Calculated properties

CrSi2-type niobium digermanide by r2SCAN → electric field gradient Vzz at Nb 1.77 ×10²¹ V/m², ηQ(Nb) 0.26, magnitude of the Nb quadrupole coupling constant 13.7 MHz, max. NQR freq. (Nb) 2.27 MHz, electric field gradient Vzz at Ge -8.83 ×10²¹ V/m², ηQ(Ge) 0.66
VAu2 (space group Immm) by r2SCAN → electric field gradient Vzz at V 1.86 ×10²¹ V/m², ηQ(V) 0.70, magnitude of the V quadrupole coupling constant 2.34 MHz, max. NQR freq. (V) 0.476 MHz
monoclinic MgSr₂TeO₆ (space group C2/m) by r2SCAN → electric field gradient Vzz at Sr -1.96 ×10²¹ V/m², ηQ(Sr) 0.47, magnitude of the Sr quadrupole coupling constant 14.5 MHz, max. NQR freq. (Sr) 2.37 MHz, electric field gradient Vzz at Mg 0.109 ×10²¹ V/m², ηQ(Mg) 0.36
Ag3Au4Sn2 (space group P-1) by r2SCAN → electric field gradient Vzz at Sn 3.60 ×10²¹ V/m², ηQ(Sn) 0.22
tetragonal CrMo₂B₂ (space group P4/mbm) by r2SCAN → electric field gradient Vzz at Mo -0.88 ×10²¹ V/m², ηQ(Mo) 0.63, magnitude of the Mo quadrupole coupling constant 0.471 MHz, max. NQR freq. (Mo) 0.132 MHz, electric field gradient Vzz at Cr 3.64 ×10²¹ V/m², ηQ(Cr) 0.06
In2GaAlS6 (space group C2/c) by r2SCAN → electric field gradient Vzz at In 9.59 ×10²¹ V/m², ηQ(In) 0.13, magnitude of the In quadrupole coupling constant 179 MHz, max. NQR freq. (In) 29.8 MHz, electric field gradient Vzz at Ga -2.64 ×10²¹ V/m², ηQ(Ga) 0.22
rhombohedral Eu₆PoO₁₂ (space group R3̄) by r2SCAN → electric field gradient Vzz at Po 11.5 ×10²¹ V/m², ηQ(Po) 0.00
cubic PtGeBi (space group P2₁3) by r2SCAN → electric field gradient Vzz at Ge 5.71 ×10²¹ V/m², ηQ(Ge) 0.00, magnitude of the Ge quadrupole coupling constant 27.1 MHz, max. NQR freq. (Ge) 4.51 MHz, electric field gradient Vzz at Bi 4.47 ×10²¹ V/m², ηQ(Bi) 0.00
orthorhombic InCm₂SbO₇ (space group Imma) by r2SCAN → electric field gradient Vzz at In 9.77 ×10²¹ V/m², ηQ(In) 0.93, magnitude of the In quadrupole coupling constant 182 MHz, max. NQR freq. (In) 28.2 MHz, electric field gradient Vzz at Sb 11.8 ×10²¹ V/m², ηQ(Sb) 0.33
cubic Ga₁₆Ni₇Hf₆ (space group Fm3̄m) by r2SCAN → electric field gradient Vzz at Hf 8.98 ×10²¹ V/m², ηQ(Hf) 0.00, magnitude of the Hf quadrupole coupling constant 732 MHz, max. NQR freq. (Hf) 157 MHz
hexagonal Sc₃N₂S (space group P6₃/mmc) by r2SCAN → electric field gradient Vzz at N 0.28 ×10²¹ V/m², ηQ(N) 0.00, magnitude of the N quadrupole coupling constant 0.138 MHz, max. NQR freq. (N) 0.103 MHz, electric field gradient Vzz at S 3.53 ×10²¹ V/m², ηQ(S) 0.00
orthorhombic Mg₃O₂H₂F₄ (space group Pnnm) by r2SCAN → electric field gradient Vzz at O 12.3 ×10²¹ V/m², ηQ(O) 0.01, magnitude of the O quadrupole coupling constant 7.63 MHz, max. NQR freq. (O) 2.29 MHz, electric field gradient Vzz at H 4.39 ×10²¹ V/m², ηQ(H) 0.02
monoclinic AgTlKCl₃ (space group P2₁/m) by r²SCAN+rVV10 → electric field gradient Vzz at K -0.50 ×10²¹ V/m², ηQ(K) 0.21, magnitude of the K quadrupole coupling constant 0.732 MHz, max. NQR freq. (K) 0.369 MHz, electric field gradient Vzz at Tl 5.98 ×10²¹ V/m², ηQ(Tl) 0.47
orthorhombic CuSr₂N (space group Cmcm) by r2SCAN → electric field gradient Vzz at Cu -3.33 ×10²¹ V/m², ηQ(Cu) 0.39, magnitude of the Cu quadrupole coupling constant 17.7 MHz, max. NQR freq. (Cu) 9.08 MHz, electric field gradient Vzz at N 0.59 ×10²¹ V/m², ηQ(N) 0.30
Zr3NbFe8 (space group R3m) by r2SCAN → electric field gradient Vzz at Nb -0.48 ×10²¹ V/m², ηQ(Nb) 0.00, magnitude of the Nb quadrupole coupling constant 3.72 MHz, max. NQR freq. (Nb) 0.620 MHz
hexagonal Ru₂Cs₃Cl₉ (space group P6₃/mmc) by r²SCAN+rVV10 → electric field gradient Vzz at Ru 17.6 ×10²¹ V/m², ηQ(Ru) 0.00, magnitude of the Ru quadrupole coupling constant 196 MHz, max. NQR freq. (Ru) 58.7 MHz